Calculated properties

DFT-r2SCAN predicts that HfTiInAl in P4mm has a magnetic moment on the titanium atom of 0.28 μB.
r2SCAN+U gives Ca3PuTi4O12 in Pm a magnetic moment on the plutonium atom of 4.41 μB.
DFT-r2SCAN gives Rh2Pt5 in C2/m a magnetic moment on the rhodium atom of 1.04 μB.
DFT-r2SCAN gives Cs4NaHg3F12 in Im-3m a magnetic moment on the mercury atom of 0.12 μB.
r2SCAN+rVV10 gives CeSeCl in P21/c a magnetic moment on the cerium atom of 1.00 μB.
r2SCAN+U gives KZnCrF6 in P-31c a magnetic moment on the chromium atom of 2.42 μB.
r2SCAN+U predicts that Ca2Cu(PO4)2 in P-1 has a magnetic moment on the copper atom of 0.73 μB.
DFT-r2SCAN gives ScNiRhPd in Pmmm a magnetic moment on the scandium atom of -0.07 μB, a magnetic moment on the nickel atom of 0.77 μB, a magnetic moment on the rhodium atom of 0.36 μB and a magnetic moment on the palladium atom of 0.15 μB.
r2SCAN+U predicts that TlCaUCl6 in P-31c has a magnetic moment on the uranium atom of 2.72 μB.
DFT-r2SCAN predicts that Rb2Cu2MnS4 in P42/mcm has a magnetic moment on the copper atom of -0.13 μB, a magnetic moment on the manganese atom of 3.17 μB and a magnetic moment on the sulfur atom of -0.06 μB.
DFT-r2SCAN predicts that La2Mn3FeSi4 in P-4m2 has a magnetic moment on the lanthanum atom of 0.05 μB and a magnetic moment on the iron atom of -1.18 μB.
r2SCAN+U gives Mg2Mn3O8 in R3m a magnetic moment on the manganese atom of 2.63 μB.
r2SCAN+rVV10 gives Mn2Te2S in R-3m a magnetic moment on the manganese atom of 4.03 μB, a magnetic moment on the tellurium atom of -0.19 μB and a magnetic moment on the sulfur atom of 0.05 μB.
DFT-r2SCAN predicts that Fe2Pd3Cu3 in Immm has a magnetic moment on the iron atom of 3.14 μB.
DFT-r2SCAN predicts that BaCuIrO5 in P-1 has a magnetic moment on the copper atom of 0.35 μB.
DFT-r2SCAN gives MnNi3 in C2/m a magnetic moment on the manganese atom of 3.56 μB. When MnNi3 (Pm-3m) is measured, the ordered moment is 3.2 μB (for Mn, ordered alloy).